| Compound | Symmetry | System | Theory | Theoretical bandgap energy [eV] |
|---|---|---|---|---|
| Zr₂SSeTe₂ | P3m1 | at 1.5 GPa | SOGGA11 | 0.00 |
| PbB2HfO6 | R-3 | - | DFT-HSE06 | 5.61 |